Simulation summary

MoV₃O₆ in Pna2₁ by r²SCAN+U (remark: not an altermagnet) -> current spin polarization along the optimal direction 0.00 %, largest altermagnetic splitting between spin-up and spin-down bands 0.00 eV, average altermagnetic spin splitting 0.000 eV
D019 PtCo₃ by r2SCAN meta-GGA (remark: not an altermagnet) -> current spin polarization along the optimal direction 0.00 %, largest altermagnetic splitting between spin-up and spin-down bands 0.00 eV, average altermagnetic spin splitting 0.000 eV
CoCaBaN₂ in C2/m by r2SCAN meta-GGA (remark: not an altermagnet) -> current spin polarization along the optimal direction 0.00 %, largest altermagnetic splitting between spin-up and spin-down bands 0.00 eV, average altermagnetic spin splitting 0.000 eV
MnCeBa₂O₅ in Cmc2₁ by r²SCAN+U (remark: not an altermagnet) -> current spin polarization along the optimal direction 0.00 %, largest altermagnetic splitting between spin-up and spin-down bands 0.00 eV, average altermagnetic spin splitting 0.000 eV
MnCeCsO₃ in Cmcm by r²SCAN+U (remark: not an altermagnet) -> current spin polarization along the optimal direction 0.00 %, largest altermagnetic splitting between spin-up and spin-down bands 0.00 eV, average altermagnetic spin splitting 0.000 eV
AlFe₂Y in Pmma by r2SCAN meta-GGA (remark: not an altermagnet) -> current spin polarization along the optimal direction 0.00 %, largest altermagnetic splitting between spin-up and spin-down bands 0.00 eV, average altermagnetic spin splitting 0.000 eV
ThCu4Hg in F-43m by r2SCAN meta-GGA (remark: not an altermagnet) -> current spin polarization along the optimal direction 0.00 %, largest altermagnetic splitting between spin-up and spin-down bands 0.00 eV, average altermagnetic spin splitting 0.000 eV
tetravanadium heptoxide (V₄O₇) in P1̄ by r²SCAN+U (remark: not an altermagnet) -> current spin polarization along the optimal direction 0.00 %, largest altermagnetic splitting between spin-up and spin-down bands 0.00 eV, average altermagnetic spin splitting 0.000 eV
Ti₃Fe₃Li₄Sb₂O₁₆ in P1 by r²SCAN+U (remark: not an altermagnet) -> current spin polarization along the optimal direction 0.00 %, largest altermagnetic splitting between spin-up and spin-down bands 0.00 eV, average altermagnetic spin splitting 0.000 eV
CuCrTeO6 in P42nm by r²SCAN+U (remark: not an altermagnet) -> current spin polarization along the optimal direction 0.00 %, largest altermagnetic splitting between spin-up and spin-down bands 0.00 eV, average altermagnetic spin splitting 0.000 eV
V₄CaO₆ in P2₁/m by r²SCAN+U (remark: not an altermagnet) -> current spin polarization along the optimal direction 0.00 %, largest altermagnetic splitting between spin-up and spin-down bands 0.00 eV, average altermagnetic spin splitting 0.000 eV
Fe₂Sr₃O₅ in Immm by r2SCAN meta-GGA (remark: not an altermagnet) -> current spin polarization along the optimal direction 0.00 %, largest altermagnetic splitting between spin-up and spin-down bands 0.00 eV, average altermagnetic spin splitting 0.000 eV
wolframite-type MnMoO4 in P2/c by r²SCAN+U (remark: not an altermagnet) -> current spin polarization along the optimal direction 0.00 %, largest altermagnetic splitting between spin-up and spin-down bands 0.00 eV, average altermagnetic spin splitting 0.000 eV
Cu₅Bi₂B₄O₁₄ in P1̄ by r²SCAN+U (remark: not an altermagnet) -> current spin polarization along the optimal direction 0.00 %, largest altermagnetic splitting between spin-up and spin-down bands 0.00 eV, average altermagnetic spin splitting 0.000 eV
Fe₇Ca₂O₁₁ in C2/m by r2SCAN meta-GGA (remark: not an altermagnet) -> current spin polarization along the optimal direction 0.00 %, largest altermagnetic splitting between spin-up and spin-down bands 0.00 eV, average altermagnetic spin splitting 0.000 eV
Co₃Fe₂ in I4/mmm by r2SCAN meta-GGA (remark: not an altermagnet) -> current spin polarization along the optimal direction 0.00 %, largest altermagnetic splitting between spin-up and spin-down bands 0.00 eV, average altermagnetic spin splitting 0.000 eV
V₄SiTe₄S₄ in F4̄3m by r2SCAN meta-GGA (remark: not an altermagnet, but too close in energy to one to be ranked) -> current spin polarization along the optimal direction 0.00 %, largest altermagnetic splitting between spin-up and spin-down bands 0.00 eV, average altermagnetic spin splitting 0.000 eV
Bi2VO5 in C2/c by r²SCAN+U (remark: not an altermagnet) -> current spin polarization along the optimal direction 0.00 %, largest altermagnetic splitting between spin-up and spin-down bands 0.00 eV, average altermagnetic spin splitting 0.000 eV
CuMnTeO6 in Pc by r²SCAN+U (remark: not an altermagnet) -> current spin polarization along the optimal direction 0.00 %, largest altermagnetic splitting between spin-up and spin-down bands 0.00 eV, average altermagnetic spin splitting 0.000 eV
Sn₃Mn₂O₈ in P6₃mc by r2SCAN meta-GGA (remark: not an altermagnet) -> current spin polarization along the optimal direction 0.00 %, largest altermagnetic splitting between spin-up and spin-down bands 0.00 eV, average altermagnetic spin splitting 0.000 eV
L10 PtNi by r2SCAN meta-GGA (remark: not an altermagnet) -> current spin polarization along the optimal direction 0.00 %, largest altermagnetic splitting between spin-up and spin-down bands 0.00 eV, average altermagnetic spin splitting 0.000 eV
diiron silicide (Fe₂Si) in P3̄m1 by r2SCAN meta-GGA (remark: not an altermagnet) -> current spin polarization along the optimal direction 0.00 %, largest altermagnetic splitting between spin-up and spin-down bands 0.00 eV, average altermagnetic spin splitting 0.000 eV
Co3InN in Pm-3m by r2SCAN meta-GGA (remark: not an altermagnet) -> current spin polarization along the optimal direction 0.00 %, largest altermagnetic splitting between spin-up and spin-down bands 0.00 eV, average altermagnetic spin splitting 0.000 eV
Ga₂Gd₄O₉ in P2₁/c by r2SCAN meta-GGA (remark: not an altermagnet, but too close in energy to one to be ranked) -> current spin polarization along the optimal direction 0.00 %, largest altermagnetic splitting between spin-up and spin-down bands 0.00 eV, average altermagnetic spin splitting 0.000 eV